transition-state theory on ωB97M-V//r2SCAN+rVV10 run on H-covered GaN(0001), reaction SiH2(g) + H* → SiH3* (insertion in a surface bond) at a surface Ga atom, H on three top atoms in four, 1.05 nm² cell (remark: not checked against measurements) finished: log10 of the rate coefficient in s⁻¹ for crossing the barrier out of the adsorbed state at 700 °C = 10.4, log10 of the rate coefficient in s⁻¹ for crossing the barrier out of the adsorbed state at 900 °C = 10.9, log10 of the rate coefficient in s⁻¹ for crossing the barrier out of the adsorbed state at 1100 °C = 11.1
scalar-relativistic ωB97M-V run on isolated N⁰–Ni⁰ atom pair, lowest state found, head-on (180° c.m. scattering), c.m. energies (remark: not checked against measurements) finished: minimum approach distance at an energy of 1000 eV = 0.3647 angstrom, minimum approach distance at an energy of 3000 eV = 0.2261 angstrom
RPBE run on hafnium disilicide in Cmcm, off-center substitutional O at the Hf site (remark: not checked against measurements) finished: relative formation energy of O (most stable site = 0) under extreme Hf-rich conditions, at which a native defect forms at no energy cost = 2.12 eV, relative formation energy of O (most stable site = 0) under extreme Si-rich conditions, at which a native defect forms at no energy cost = 0.00 eV, relative formation energy of O (most stable site = 0) at chemical potentials midway between the two limits = 0.83 eV
r2SCAN+rVV10 run on freestanding HfO2 membrane with (011) faces and 8 cation layers, derived from the polar oIII polymorph (Pca2_1), c as polar axis, positive polar surface decorated with Cl⁻ and negative one with H⁺, areal density 1 per 37 Å² each (remark: not checked against measurements) finished: interlayer spacing between cation layers 7 and 8 (numbered from the positively polarized surface) = 1.603 angstrom
LDA on r2SCAN+rVV10 geometries run on freestanding Hf0.5Zr0.5O2 membrane with (001) faces and 6 cation layers, derived from the polar oIII polymorph (Pca2_1), polar axis c, Hf and Zr in alternate planes, with 2 × (F⁻ added on the positive face and O replaced by F on the negative face) per 26 Å² cell, faces named by its polarization as cut (remark: not checked against measurements) finished: E_rel of the parent crystal (reference: bulk monoclinic P21/c) = 43.9 meV per cation
rev-vdW-DF2 run on Al(CH3)3/θ-CuAl2(001) (Al termination, Cl precoverage 8.2 nm⁻²), simulation cell of 1.46 nm² in the surface plane (remark: this method missed its lab check on clean surfaces; the surface itself rearranges; it binds differently on the clean surface) finished: adsorption energy relative to that on the clean surface (positive = destabilized) = 0.32 eV
r2SCAN+rVV10 run on clean Si(111)-2×2 with adatoms, reaction SiH3CH3(g) → SiH3* + CH3* (dissociative adsorption; SiH3 goes to the Si rest atom and CH3 to the Si adatom) at an adatom and the nearest rest atom (bare Si and bare Si), periodic cell with a 1.54 nm² cross section (remark: its k-points omit Γ, so the gap may be too wide) finished: theoretical electronic gap of the thin slab model with its surface states prior to the reaction step = 0.78 eV, theoretical HOMO–LUMO gap of the thin slab at the TS (including surface states) = 0.76 eV, theoretical electronic gap of the thin slab model with its surface states after reaction and before any product desorbs = 0.70 eV
HSE06 on r2SCAN geometries run on indium zinc oxide (amorphous, 1 In per 3 Zn), Zn atom (bonded to 4 O; 2.81 Å from the defect) at interstitial H (charge -1; as a hydroxyl; nearest metals Zn at 2.4 Å, In at 2.5 Å, Zn at 2.6 Å, In at 2.6 Å and Zn at 2.8 Å) (remark: such values missed their lab check; a learned potential made the glass; metals trap two of the electrons, and in HSE06 such forms are almost never as stable as charge +1; includes a lasting rearrangement of the glass; the sign means little, as η is near 1) finished: nuclear quadrupole coupling constant C_Q of ⁶⁷Zn = -21.8 MHz
RPBE//rev-vdW-DF2 run on the reaction C2H5* → CH3CH* + H* on Ru(0001) (remark: not checked against measurements) finished: ΔE of reaction with adsorbates at infinite separation = -0.38 eV
r2SCAN+rVV10 run on Mg in place of Ti paired with a vacancy of O at the 180° domain wall on (100) in tetragonal BaTiO3, with a and b clamped to SrTiO3, charge 0, defect at (0.5, 0.5, 0.5) and (0.5, 0.5, 0) of the non-polar parent's cell, one defect per 65 Å² of wall, wall moving held flat (remark: not checked against measurements; the defect partly reverses its neighbours) finished: E_a for the wall step through the defect, easier direction = 0.119 eV, barrier to the wall stepping through the defect in the less favourable direction = 0.127 eV, overall barrier to wall passage through the defect, lower-barrier direction = 0.324 eV, highest overall energy barrier for domain-wall motion past the defect in the harder direction = 0.356 eV
ωB97M-V/C-PCM//B3LYP-D4 run on aqueous cleavage of the B-O bond of [B(OH)2F-OSiH3]⁻ (a cluster model of borosilicate glass) by H3PO4, microsolvated by 3 additional H2O, c(etchant) = 1 mol/L, dissociative path (remark: this method missed its lab check) finished: Gibbs energy of activation at 25 °C taken as the largest increase from the reactants or any preceding minimum = 35.0 kJ/mol, log10 of the Eyring rate constant per bond (s⁻¹) at 25 °C and 1 M etchant = 6.7
LAK + Boltzmann transport with a constant mean free path run on Hg in R-3m, r2SCAN structure (remark: the same calculation in r2SCAN missed its lab check; the lattice has imaginary phonons at 295 K in one or more functionals) finished: apparent carrier concentration from the magnitude of the mean Hall coefficient at 295 K = 7.95 ×10²² cm⁻³, Hall-effect mobility at 295 K per nm of carrier mean free path = 0.563 cm2/V·s
transition-state theory with Eckart tunneling on ωB97M-V//ωB97X-D3(BJ) run on gas-phase ligand-exchange reaction IrF6 + Al(C2H5)3 → Ir(C2H5)F5 + Al(C2H5)2F (remark: not checked against measurements; in ωB97M-V at 300 °C it's limited by collisions, so only an upper bound; overstated, as the saddle lies below the reactants; the pair may be trapped as a complex; strong spin-orbit coupling is left out) finished: decadic logarithm of the reaction rate constant in cm³ per molecule per second at 100 °C in the high-pressure limit = -9.6, decadic logarithm of the reaction rate constant in cm³ per molecule per second at 200 °C in the high-pressure limit = -9.6, decadic logarithm of the reaction rate constant in cm³ per molecule per second at 300 °C in the high-pressure limit = -9.5, decadic logarithm of the reaction rate constant in cm³ per molecule per second at 400 °C in the high-pressure limit = -9.5
transition-state theory on r2SCAN+rVV10 run on bare W(110) slab, (cyclopentadienyl)tris(dimethylamido)hafnium adsorbed on a full inhibitor layer of butylphosphonic acid (bound by BuPO3H2 → PC4H10O3* + ½ H2; 5.4 per nm²), less one molecule per cell,, 1.48 nm² surface unit cell, gas-phase pressure of 10 Pa (remark: not checked against measurements; the reference layer relaxed to a lower form; with estimated vibrations) finished: log10 of the equilibrium fractional coverage of the molecular (non-dissociated) precursor state at 250 °C, ignoring its reactions = -10.1
ωB97M-V/SMD//B3LYP-D4 run on the aqueous reaction H2O2 + SiH(GeH3)(SiH3)2 → H2O + Si(OH)(GeH3)(SiH3)2, undissociated molecules at 1 mol/L in pure water, no explicit solvent (remark: checked against only a few measurements) finished: Gibbs free energy of reaction at 25 °C = -393.1 kJ/mol, reaction electronic energy = -409.6 kJ/mol
PBEsol + Boltzmann transport with a constant mean free path run on CaInPt in Pnma, r2SCAN-relaxed structure, b < a < c (remark: the same calculation in r2SCAN missed its lab check; so anisotropic that a polycrystal's value can lie far from the mean) finished: ordinary R_H at 295 K (H ∥ a, low-field limit, negative if electron-like) = 3.30 ×10⁻¹⁰ m³/C, ordinary R_H (B ∥ b, B → 0, 295 K) = -2.81 ×10⁻¹⁰ m³/C, low-field ordinary Hall coefficient R_H at 295 K for B ∥ c = 2.31 ×10⁻¹⁰ m³/C, ordinary Hall effect (OHE) coefficient averaged over orientations at 295 K (weak field, negative for electrons) = 0.933 ×10⁻¹⁰ m³/C
DFT (LDA) run on wurtzite AlN with Sc on 27.1% of the cation sites, (0001) film at 0% biaxial strain, one quasi-random Al35Sc13N48 cell (remark: not checked against measurements) finished: static relative permittivity ε_r normal to c at constant strain = 9.49, ε_zz (static, z ∥ c) at constant strain = 12.70
ωB97M-V//ωB97X-D3(BJ) run on reaction BFCl2⁺(g) → BFCl(g) + Cl⁺(g) (remark: not checked against measurements) finished: E_diss at 0 K = 6.52 eV
DFT (r2SCAN) run on bulk Ge (Fd-3m) containing Sb_Ge defects at a site fraction of 0.781% (3.4×10²⁰ cm⁻³), non-SOC calculation, ordered array of neutral impurities, host at its undoped r2SCAN lattice constants, conduction band edge defined at L (remark: not checked against measurements) finished: shift of the valence band maximum on doping, referenced to the host atomic cores = -0.028 eV, unfolded spectral weight of the valence band maximum = 100 %, Sb contribution to the valence band maximum = 1.0 %, shift of the conduction band minimum on doping, referenced to the host atomic cores = -0.031 eV, Bloch character retained by the conduction band edge = 99 %, antimony character of the conduction band edge = 1.6 %
PBEsol with a finer k-mesh on r2SCAN+rVV10 geometries run on short-circuited Ru(0001)/Hf0.5Zr0.5O2(111)/Ru(0001) capacitor with a polar Pca2_1 film, t_FE = 6 cation layers, ordered cations, hcp-Ru strained to the FE lattice, abrupt monodomain model, P vs. cubic fluorite, 1/2 extra F per outermost cation at the FE/top electrode interface, P_up state (remark: not checked against measurements; includes any change in the interface's reconstruction) finished: energy change from the stoichiometric interface (relative to F2 at 0 K, uncorrected) = -3.50 eV per F added
ωB97X-D3(BJ) run on gaseous IrCp2, name: bis(cyclopentadienyl)iridium finished: vibrational zero-point energy = 4.555 eV
DFT (r2SCAN) run on amorphous In-Ga oxide (In:Ga = 1:1), O atom (bonded to 4 In at 2.11 to 2.22 Å), defect-free, quenched sample 3 (remark: such values missed their lab check; a learned potential made the glass) finished: oxygen-17 quadrupolar coupling C_Q = 2.46 MHz, quadrupole asymmetry parameter η = 0.38
DFT (r2SCAN) run on La–Gd co-doped polar o-phase ZrO2 (Pca2_1) with La on 3.12% and Gd on 3.12% of cation sites, compensated by vacancies on 1.56% of O sites, zero stress, single Zr30LaGdO63 SQS cell, homogeneous polarization switching with polar and spacer layers interchanged (remark: the same calculation in r2SCAN+rVV10 missed its lab check; real films switch at far lower fields) finished: intrinsic coercive field from the maximum slope of the switching path, forward = 7.6 MV/cm, intrinsic coercive field from the maximum slope of the switching path, backward = 6.6 MV/cm
harmonic transition-state theory on RPBE//rev-vdW-DF2 run on the reaction cyclo[CH(SiCl3)CHCHCHCH]* → cyclo[CH(SiCl2)CHCHCHCH]* + Cl* on Ni/Si-terminated NiSi(111) finished: log10(k_f/s⁻¹) at 200 °C = -0.5, log10(k_f/s⁻¹) at 300 °C = 1.9, log10(k_f/s⁻¹) at 400 °C = 3.5, log10 k_b (s⁻¹ per site, unit coverages) at 300 °C = -4.0, log10 of the reactive sticking probability at 300 °C = -13.3